{"compound": "beta-Ga2O3", "system": "complex of C replacing O and Sn replacing Ga, charge 0, spin 1/2, on the Ga site with 6 O at a mean 2.00 Å and the O site with 3 Ga at a mean 1.87 Å, about Cs symmetry, nucleus: Ga with 6 O at 1.95 to 2.11 Å, 3.36 Å from the atom with the most spin", "method": "hybrid DFT (HSE06)", "remark": "this charge is never the stable one; the isotropic part lacks core polarization", "⁶⁹Ga principal hyperfine coupling constant (smallest in magnitude) [MHz]": -7.39, "intermediate-magnitude principal value of the ⁶⁹Ga hyperfine tensor [MHz]": -8.43, "⁶⁹Ga A-tensor eigenvalue of largest magnitude [MHz]": -8.43}
{"compound": "zinc-blende GaAs", "space_group": "F-43m", "system": "Zn on Ga's site next to a vacancy of As, charge -1, spin 1/2, about Cs symmetry, nucleus: Ga with 3 As at 2.49 Å, with the most spin", "method": "hybrid DFT (HSE06)", "remark": "this charge is never the stable one; the isotropic part lacks core polarization", "⁶⁹Ga principal hyperfine coupling constant (smallest in magnitude) [MHz]": 2137, "intermediate-magnitude principal value of the ⁶⁹Ga hyperfine tensor [MHz]": 2137, "⁶⁹Ga A-tensor eigenvalue of largest magnitude [MHz]": 2342}
{"compound": "wurtzite GaN", "space_group": "P6_3mc, No. 186", "system": "complex of Fe replacing Ga and Ge replacing Ga, charge 0, spin 2, about C1 symmetry, nucleus: Ga with 4 N at 1.91 to 1.96 Å, 3.19 Å from the atom with the most spin", "method": "hybrid DFT (HSE06)", "remark": "the isotropic part lacks core polarization", "⁶⁹Ga principal hyperfine coupling constant (smallest in magnitude) [MHz]": 6.92, "intermediate-magnitude principal value of the ⁶⁹Ga hyperfine tensor [MHz]": 7.92, "⁶⁹Ga A-tensor eigenvalue of largest magnitude [MHz]": 9.61}